DFT results

[SevenNet-l3i5 (machine-learned potential)] PtLi7 in Fm-3m, #225 (remark: without LO-TO splitting): highest optical phonon frequency at Γ = 440 1/cm
[MACE-MPA-0 (machine-learned potential)] WTa5Ag2 in P-4m2, #115 (remark: without LO-TO splitting): highest optical phonon frequency at Γ = 122 1/cm
[GGA-PBEsol] Ba2PbTiO6 in Fm-3m, +2% biaxial strain in the (001) plane (remark: without LO-TO splitting): highest optical phonon frequency at Γ = 706 1/cm
[SevenNet-0 (machine-learned potential)] Ti3MoRu2 in P4/mmm (remark: without LO-TO splitting): highest optical phonon frequency at Γ = 235 1/cm
[GGA-PBEsol] MoCr4Ga in F-43m, #216 (remark: without LO-TO splitting): highest optical phonon frequency at Γ = 412 1/cm
[EAM (force field)] Co2PtPdNi4 in Pmm2, #25 (remark: without LO-TO splitting): highest optical phonon frequency at Γ = 290 1/cm
[PET-OMAD-S (machine-learned potential)] Au3AsS4 in I-42m (remark: without LO-TO splitting): highest optical phonon frequency at Γ = 269 1/cm
[PET-OMAD-S (machine-learned potential)] ZnHg6Te7 in R3m, #160 (remark: without LO-TO splitting): highest optical phonon frequency at Γ = 179 1/cm
[rVV10] SnAt2 in R-3m (remark: without LO-TO splitting): highest optical phonon frequency at Γ = 129 1/cm
[PET-OMat-S (machine-learned potential)] Ni2Pd4Cu3Sn3 in P3m1, #156 (remark: without LO-TO splitting): highest optical phonon frequency at Γ = 208 1/cm
[GGA-PBEsol] CuGaSi2O6 in R3, #146 (remark: without LO-TO splitting): highest optical phonon frequency at Γ = 760 1/cm
[HSE06+D3(BJ)] C2H12F6N2Si in C2/c, at 3 GPa (remark: doubtful: this method may have relaxed the cell to another structure than the given one; without LO-TO splitting): highest optical phonon frequency at Γ = 3472 1/cm
[r²SCAN+D3(BJ)] SnF4 in C2/c, #15, P = 2 GPa (remark: without LO-TO splitting): highest optical phonon frequency at Γ = 554 1/cm
[PET-OMat-S (machine-learned potential)] Ti5Ru3Ga2 in P3m1, #156 (remark: without LO-TO splitting): highest optical phonon frequency at Γ = 289 1/cm
[DFT-LDA] Y3Tl in Pm-3m, #221 (remark: without LO-TO splitting): highest optical phonon frequency at Γ = 178 1/cm
[SevenNet-0 (machine-learned potential)] Ti3Ir in Fm-3m, #225 (remark: not the ground state; without LO-TO splitting): highest optical phonon frequency at Γ = 180 1/cm
[r²SCAN] Ag2PdO2 in Immm, #71, (010) in-plane biaxial strain of +2% (remark: without LO-TO splitting): highest optical phonon frequency at Γ = 471 1/cm
[PET-OMat-S (machine-learned potential)] Mo2IrCu2Pt3 in Pmm2, #25 (remark: without LO-TO splitting): highest optical phonon frequency at Γ = 226 1/cm
[HSE] PdO2F in C2221, #20 (remark: without LO-TO splitting): highest optical phonon frequency at Γ = 1159 1/cm
[r²SCAN] Li7Cu in Cmmm, #65 (remark: without LO-TO splitting): highest optical phonon frequency at Γ = 352 1/cm
[GGA-PBEsol] Sc2InGaO6 in R3, #146 (remark: without LO-TO splitting): highest optical phonon frequency at Γ = 634 1/cm
[GGA-PBEsol] InAl4P4N in Imm2, #44 (remark: without LO-TO splitting): highest optical phonon frequency at Γ = 502 1/cm
[GGA-PBEsol] Cd5Ir6Al in Immm, #71 (remark: without LO-TO splitting): highest optical phonon frequency at Γ = 338 1/cm
[rVV10] C18H19I2FeN6O3S2 in Cc (remark: without LO-TO splitting): highest optical phonon frequency at Γ = 3486 1/cm